Computed values

Within detailed balance with unit sticking on rev-vdW-DF2, AlH2Cp adsorbed on Al-terminated RuAl(100) (remark: this method missed its lab check on binding energies) is found to have a desorption rate constant at 200 °C, log10(k/s⁻¹) of -7.5, a desorption rate constant at 300 °C, log10(k/s⁻¹) of -3.0 and a desorption rate constant at 400 °C, log10(k/s⁻¹) of 0.1.

Within detailed balance with unit sticking on optB88-vdW//rev-vdW-DF2, NHNH on the (111) surface of iridium (remark: the same calculation in rev-vdW-DF2 missed its lab check on binding energies) is found to have a desorption rate constant at 200 °C, log10(k/s⁻¹) of -3.8, a desorption rate constant at 300 °C, log10(k/s⁻¹) of -0.2 and a desorption rate constant at 400 °C, log10(k/s⁻¹) of 2.3.

Within detailed balance with unit sticking on optB88-vdW//rev-vdW-DF2, HMe-amd adsorbed on Cu(111) (HMe-amd: N,N'-dimethylacetamidine) (remark: the same calculation in rev-vdW-DF2 missed its lab check on binding energies) is found to have a desorption rate constant at 200 °C, log10(k/s⁻¹) of 6.5, a desorption rate constant at 300 °C, log10(k/s⁻¹) of 8.3 and a desorption rate constant at 400 °C, log10(k/s⁻¹) of 9.6.

NH3 adsorbed on the Si-terminated CoSi2(111) surface was studied in detailed balance with unit sticking on optB88-vdW//rev-vdW-DF2 (remark: the same calculation in rev-vdW-DF2 missed its lab check on binding energies), where its desorption rate constant at 200 °C, log10(k/s⁻¹) equals 7.6, its desorption rate constant at 300 °C, log10(k/s⁻¹) equals 8.9 and its desorption rate constant at 400 °C, log10(k/s⁻¹) equals 9.8.

CH3CH2OH on the (110) surface of molybdenum was studied in detailed balance with unit sticking on r2SCAN+rVV10//rev-vdW-DF2 (remark: the same calculation in rev-vdW-DF2 missed its lab check on binding energies), where its desorption rate constant at 200 °C, log10(k/s⁻¹) equals 5.8, its desorption rate constant at 300 °C, log10(k/s⁻¹) equals 7.7 and its desorption rate constant at 400 °C, log10(k/s⁻¹) equals 8.9.

CH3C(CH3)NH adsorbed on the Al-terminated Al3Ta(110) surface was studied in detailed balance with unit sticking on RPBE//rev-vdW-DF2 (remark: the same calculation in rev-vdW-DF2 missed its lab check on binding energies), where its desorption rate constant at 200 °C, log10(k/s⁻¹) equals 10.6, its desorption rate constant at 300 °C, log10(k/s⁻¹) equals 11.7 and its desorption rate constant at 400 °C, log10(k/s⁻¹) equals 12.3.

Within detailed balance with unit sticking on RPBE//rev-vdW-DF2, C2H4 adsorbed on the Si-terminated NiSi2(111) surface (remark: the same calculation in rev-vdW-DF2 missed its lab check on binding energies) is found to have a desorption rate constant at 200 °C, log10(k/s⁻¹) of 11.5, a desorption rate constant at 300 °C, log10(k/s⁻¹) of 12.4 and a desorption rate constant at 400 °C, log10(k/s⁻¹) of 13.0.

CH3CH(CH3)CH(CH3)CH3 on the (0001) surface of ruthenium was studied in detailed balance with unit sticking on optB88-vdW//rev-vdW-DF2 (remark: the same calculation in rev-vdW-DF2 missed its lab check on binding energies), where its desorption rate constant at 200 °C, log10(k/s⁻¹) equals 7.4, its desorption rate constant at 300 °C, log10(k/s⁻¹) equals 8.9 and its desorption rate constant at 400 °C, log10(k/s⁻¹) equals 9.9.

Within detailed balance with unit sticking on optB88-vdW//rev-vdW-DF2, CH4* on Hf/N-terminated HfN(100) (remark: the same calculation in rev-vdW-DF2 missed its lab check on binding energies; the program warned about an electronic state) is found to have a desorption rate constant at 200 °C, log10(k/s⁻¹) of 11.5, a desorption rate constant at 300 °C, log10(k/s⁻¹) of 11.8 and a desorption rate constant at 400 °C, log10(k/s⁻¹) of 11.9.

EtCpH(ads) on Ni(111) (EtCpH: 1-ethylcyclopentadiene) was studied in detailed balance with unit sticking on optB88-vdW//rev-vdW-DF2 (remark: the same calculation in rev-vdW-DF2 missed its lab check on binding energies), where its desorption rate constant at 200 °C, log10(k/s⁻¹) equals 0.0, its desorption rate constant at 300 °C, log10(k/s⁻¹) equals 3.2 and its desorption rate constant at 400 °C, log10(k/s⁻¹) equals 5.4.

cyclo[C(CH2CH3)(SiCl3)CHCHCHCH] adsorbed on Ni/Si-terminated NiSi(111) was studied in detailed balance with unit sticking on rev-vdW-DF2 (remark: this method missed its lab check on binding energies), where its desorption rate constant at 200 °C, log10(k/s⁻¹) equals 1.5, its desorption rate constant at 300 °C, log10(k/s⁻¹) equals 4.8 and its desorption rate constant at 400 °C, log10(k/s⁻¹) equals 7.0.

SiH3Br adsorbed on Si-terminated t-WSi2(112) was studied in detailed balance with unit sticking on rev-vdW-DF2 (remark: this method missed its lab check on binding energies), where its desorption rate constant at 200 °C, log10(k/s⁻¹) equals 11.6, its desorption rate constant at 300 °C, log10(k/s⁻¹) equals 12.1 and its desorption rate constant at 400 °C, log10(k/s⁻¹) equals 12.5.

Al(CH3)F2 adsorbed on Rh(211) was studied in detailed balance with unit sticking on optB88-vdW//rev-vdW-DF2 (remark: the same calculation in rev-vdW-DF2 missed its lab check on binding energies; some starts fell apart, so it may be short-lived), where its desorption rate constant at 200 °C, log10(k/s⁻¹) equals -2.3, its desorption rate constant at 300 °C, log10(k/s⁻¹) equals 1.0 and its desorption rate constant at 400 °C, log10(k/s⁻¹) equals 3.3.

SiF2I2* on Co/Si-terminated CoSi(100) was studied in detailed balance with unit sticking on r2SCAN+rVV10//rev-vdW-DF2 (remark: the same calculation in rev-vdW-DF2 missed its lab check on binding energies; the slab's lower magnetic state isn't used), where its desorption rate constant at 200 °C, log10(k/s⁻¹) equals 2.9, its desorption rate constant at 300 °C, log10(k/s⁻¹) equals 5.3 and its desorption rate constant at 400 °C, log10(k/s⁻¹) equals 7.0.

Si-terminated hexagonal MoSi2(10-11) with adsorbed CH3F was studied in detailed balance with unit sticking on rev-vdW-DF2 (remark: this method missed its lab check on binding energies), where its desorption rate constant at 200 °C, log10(k/s⁻¹) equals 12.0, its desorption rate constant at 300 °C, log10(k/s⁻¹) equals 12.3 and its desorption rate constant at 400 °C, log10(k/s⁻¹) equals 12.4.

Within detailed balance with unit sticking on optB88-vdW//rev-vdW-DF2, SiClI3/C54-TiSi2(111) (Si-terminated) (remark: the same calculation in rev-vdW-DF2 missed its lab check on binding energies) is found to have a desorption rate constant at 200 °C, log10(k/s⁻¹) of 9.3, a desorption rate constant at 300 °C, log10(k/s⁻¹) of 10.6 and a desorption rate constant at 400 °C, log10(k/s⁻¹) of 11.5.

CH3F adsorbed on Si-terminated PtSi(011) (axes b < a < c) was studied in detailed balance with unit sticking on rev-vdW-DF2 (remark: this method missed its lab check on binding energies), where its desorption rate constant at 200 °C, log10(k/s⁻¹) equals 12.1, its desorption rate constant at 300 °C, log10(k/s⁻¹) equals 12.3 and its desorption rate constant at 400 °C, log10(k/s⁻¹) equals 12.4.

WO3 adsorbed on W(110) was studied in detailed balance with unit sticking on optB88-vdW//rev-vdW-DF2 (remark: the same calculation in rev-vdW-DF2 missed its lab check on binding energies), where its desorption rate constant at 200 °C, log10(k/s⁻¹) equals -46.0, its desorption rate constant at 300 °C, log10(k/s⁻¹) equals -34.9 and its desorption rate constant at 400 °C, log10(k/s⁻¹) equals -27.2.

Within detailed balance with unit sticking on rev-vdW-DF2, AlI3 adsorbed on the Al-terminated Al3Ti(110) surface (remark: this method missed its lab check on binding energies; some starts fell apart, so it may be short-lived) is found to have a desorption rate constant at 200 °C, log10(k/s⁻¹) of -8.1, a desorption rate constant at 300 °C, log10(k/s⁻¹) of -3.8 and a desorption rate constant at 400 °C, log10(k/s⁻¹) of -0.8.

Al(N(CH3)2)2(Me-amd) adsorbed on Al/Rh-terminated RhAl(110) (Me-amd: N,N'-dimethylacetamidinate) was studied in detailed balance with unit sticking on optB88-vdW//rev-vdW-DF2 (remark: the same calculation in rev-vdW-DF2 missed its lab check on binding energies), where its desorption rate constant at 200 °C, log10(k/s⁻¹) equals -4.8, its desorption rate constant at 300 °C, log10(k/s⁻¹) equals 0.1 and its desorption rate constant at 400 °C, log10(k/s⁻¹) equals 3.5.

Within detailed balance with unit sticking on rev-vdW-DF2, SiH3N(CH3)2/TiSi(210) (Si termination, lattice parameters b < c < a) (remark: this method missed its lab check on binding energies) is found to have a desorption rate constant at 200 °C, log10(k/s⁻¹) of 1.9, a desorption rate constant at 300 °C, log10(k/s⁻¹) of 4.8 and a desorption rate constant at 400 °C, log10(k/s⁻¹) of 6.9.

O2 adsorbed at the Si-terminated (011) face of MnP-structured RhSi, with axes b < a < c was studied in detailed balance with unit sticking on rev-vdW-DF2 (remark: this method missed its lab check on binding energies), where its desorption rate constant at 200 °C, log10(k/s⁻¹) equals -6.7, its desorption rate constant at 300 °C, log10(k/s⁻¹) equals -2.7 and its desorption rate constant at 400 °C, log10(k/s⁻¹) equals 0.1.

C2H6* on the Ni-terminated δ-Ni2Si(100) surface (axes b < a < c) was studied in detailed balance with unit sticking on r2SCAN+rVV10//rev-vdW-DF2 (remark: the same calculation in rev-vdW-DF2 missed its lab check on binding energies), where its desorption rate constant at 200 °C, log10(k/s⁻¹) equals 9.9, its desorption rate constant at 300 °C, log10(k/s⁻¹) equals 10.7 and its desorption rate constant at 400 °C, log10(k/s⁻¹) equals 11.2.

Within detailed balance with unit sticking on rev-vdW-DF2, SiCl2 adsorbed on the Si-terminated NbSi2(10-12) surface (remark: this method missed its lab check on binding energies) is found to have a desorption rate constant at 200 °C, log10(k/s⁻¹) of -4.3, a desorption rate constant at 300 °C, log10(k/s⁻¹) of -0.7 and a desorption rate constant at 400 °C, log10(k/s⁻¹) of 1.8.

TiF3 adsorbate on Al-terminated γ-TiAl (110) was studied in detailed balance with unit sticking on rev-vdW-DF2 (remark: this method missed its lab check on binding energies), where its desorption rate constant at 200 °C, log10(k/s⁻¹) equals -9.5, its desorption rate constant at 300 °C, log10(k/s⁻¹) equals -4.7 and its desorption rate constant at 400 °C, log10(k/s⁻¹) equals -1.4.